First-principles data

| Crystal | Case | Functional | Remark | Result |
|---|---|---|---|---|
| near-interface V_Ga-3H complex at Al₂SiO₅ on GaN(0001) | in the GaN, 3.5 Å away from interface 1 with Al₂SiO₅, gallium face (0001) | HSE | one site in one model; not checked against measurements | binding energy against dissociation into 3 free H atoms (positive = bound), with charge 0 conserved 14.32 eV; energy released on binding 3 free H atoms, EF = E_CBM of GaN 10.50 eV |
| an Al vacancy with added 3 H near the interface of amorphous Al2O3 on amorphous InGaZnO4 | 1.8 Å into the amorphous Al2O3 from interface 1 | HISS | one site in one model; not checked against measurements | binding energy against dissociation into 3 free H atoms (positive = bound), with charge 0 conserved 15.76 eV; energy released on binding 3 free H atoms, for EF = E_VBM of amorphous InGaZnO₄ 15.76 eV; Eb relative to 3 free H atoms (positive if bound), EF at midgap of a-InGaZnO₄ 15.24 eV |